1. the gas-phase reaction GaCl2(NMe2) → GaHCl2 + MeN=CH2: transition-state theory on ωB97M(2)//PBE0-D3(BJ) (remark: not checked against measurements) log10 of the high-pressure rate constant in s⁻¹ (200 °C) -7.6, log10 of the high-pressure rate constant in s⁻¹ (300 °C) -3.9, log10 of the high-pressure rate constant in s⁻¹ (400 °C) -1.3
2. pair of neutral Ca and Mn atoms in vacuum, lowest-energy electronic solution found: scalar-relativistic r2SCAN energy of the next electron configuration found above the lowest (1 Å apart) 0.64 eV, energy of the next electron configuration found above the lowest (1.3 Å apart) 0.82 eV, energy of the next electron configuration found above the lowest (1.4 Å apart) 0.18 eV, energy of the next electron configuration found above the lowest (1.5 Å apart) 0.35 eV, energy of the next electron configuration found above the lowest (1.6 Å apart) 0.85 eV, energy of the next electron configuration found above the lowest (1.8 Å apart) 0.81 eV
3. the reaction SiF2N(CH3)2* → SiFN(CH3)2* + F* on Si-terminated hexagonal MoSi2(10-11): harmonic transition-state theory on RPBE//rev-vdW-DF2 (remark: the surface itself rearranges; the barrier may be too low, as DFT didn't follow the whole path) log10 of the forward rate constant in s⁻¹ (200 °C) 3.8, log10 of the forward rate constant in s⁻¹ (300 °C) 5.4, log10 of the forward rate constant in s⁻¹ (400 °C) 6.5, log10 of the backward rate constant in s⁻¹ (300 °C, per site at unit coverages) 6.0
4. silicon interstitial in the subsurface region of Al3Ta(110) (Al-terminated), Si in its lowest-energy position at 2.15–5 Å depth, 1.4 atoms nm⁻²: r2SCAN+rVV10 on rescaled rev-vdW-DF2 geometries (remark: the same calculation in rev-vdW-DF2 missed its lab check on pure metals; metastable, as a structure with a displaced host atom lies over 1 eV lower) absorption energy (Si taken from solid Si, negative if exothermic) 3.33 eV
5. Cl-terminated Si(100)-(2×1), one Cl per dimer atom, etch step (*Ge)SiCl3 → *GeCl + SiCl2(g) (SiCl2 leaving; once the site has reacted with 2 Cl2; Ge in place of two of the site's Si neighbours), cell area 1.18 nm²: RPBE//r2SCAN+rVV10 (remark: r2SCAN+rVV10 missed its lab check on barriers; includes the strain of a crowded layer) activation barrier 1.04 eV, reverse barrier (from the adsorbed products) 0.66 eV, overall barrier (largest rise from any state to a later one, desorption included) 1.04 eV
6. the reaction CCH2CH2CCCH2CHC* → CCH2CH2C* + CCH2CHC* on Ir(211): r2SCAN+rVV10//rev-vdW-DF2 (remark: the same calculation in rev-vdW-DF2 missed its lab check) activation barrier from the adsorbed reactant 1.38 eV
7. the gas-phase reaction ZrH4 → ZrH3 + H: PBE0-D3(BJ) Zr-H distance to the leaving ligand in the reactant 1.843 Å, total Wiberg-Mayer bond order to the leaving ligand 0.91, relaxed force constant of the bond that breaks 167 N/m, Bader charge on the leaving ligand in the reactant -0.55 e, electronic dissociation energy to unrelaxed fragments 309 kJ/mol
8. the gas-phase reaction TaF5(OH2) → TaF5 + H2O: r2SCAN-D4//PBE0-D3(BJ) (remark: not checked against measurements) bond dissociation enthalpy at 298 K 86.6 kJ/mol